monoclinic VInO₄ (C2/m, no. 12) by r2SCAN+rVV10 -> density 4.64 g/cm³, energy above competing phases 27 meV/atom, cohesive energy 5.43 eV/atom; vs measured: VInO4 (phase not stated): density 4.61 g/cm³ (crystalline phase)
orthorhombic TlLiSiO₄ (Pnma, no. 62) by r2SCAN meta-GGA -> density 6.12 g/cm³, energy above competing phases 21 meV/atom, cohesive energy 4.87 eV/atom
orthorhombic HfCo₂Ge (Pnma, no. 62) by r2SCAN meta-GGA -> density 10.88 g/cm³, energy above competing phases 141 meV/atom, cohesive energy 5.26 eV/atom, states at Fermi level 0.34 per eV per atom
monoclinic ordered GeSe₁.₅S₀.₅ (P2, no. 3) by r2SCAN meta-GGA -> density 4.32 g/cm³, energy above competing phases 26 meV/atom, cohesive energy 3.35 eV/atom
tetragonal Ti₂₉N₃₅ (I4/m, no. 87) by r2SCAN meta-GGA -> density 4.85 g/cm³, energy above competing phases 28 meV/atom, cohesive energy 6.52 eV/atom, states at Fermi level 0.30 per eV per atom
cubic GaFe₂₂B₆ (Fm-3m, no. 225) by r2SCAN meta-GGA -> density 7.42 g/cm³, energy above competing phases 49 meV/atom, cohesive energy 5.04 eV/atom, states at Fermi level 0.76 per eV per atom
rhombohedral BeCaPF (R-3m, no. 166) by r2SCAN meta-GGA -> density 2.73 g/cm³, energy above competing phases 31 meV/atom, cohesive energy 4.64 eV/atom
cubic Ta₃TiC₄ (Pm-3m, no. 221) by r2SCAN meta-GGA -> density 12.17 g/cm³, energy above competing phases 1 meV/atom, cohesive energy 8.19 eV/atom, states at Fermi level 0.29 per eV per atom
KNi2CoO4 (Cmmm) by r2SCAN+U+rVV10 -> density 5.82 g/cm³, energy above competing phases 129 meV/atom
sulvanite-type VCu₃Te₄ by r2SCAN+rVV10 -> density 6.25 g/cm³, energy above competing phases -28 meV/atom, cohesive energy 3.69 eV/atom
SrAu2O4 (I41/a) by r2SCAN meta-GGA -> density 9.21 g/cm³, energy above competing phases -220 meV/atom, cohesive energy 4.10 eV/atom
hexagonal ordered W₀.₇₅Mo₀.₂₅S₂ (P-6m2, no. 187) by r2SCAN+D4 -> density 6.87 g/cm³, energy above competing phases 0 meV/atom